DFT results

Crystal  Symmetry  Case  Theory  Mean atomic volume [Å³/atom]
MoWO<sub>5</sub>  Amm2, no. 38  -  DFT (PBEsol)  13.0
Be<sub>2</sub>CuAlTe<sub>4</sub>  I-42m, no. 121  P = 4.5 GPa  DFT (r2SCAN)  23.4